Simulation summary

1. ordered ZnSe0.25S0.75 (space group P-43m), Zr_Zn center, ordered alloy: DD-RSH-CAM distance from the Zr atom to its nearest neighbour, S (charge +2) 2.41 Å, displacement of the Zr atom from the lattice site (charge +2) 0.05 Å, distance from the Zr atom to its nearest neighbour, S (charge +1) 2.46 Å, displacement of the Zr atom from the lattice site (charge +1) 0.10 Å, distance from the Zr atom to its nearest neighbour, S (charge 0) 2.52 Å, displacement of the Zr atom from the lattice site (charge 0) 0.09 Å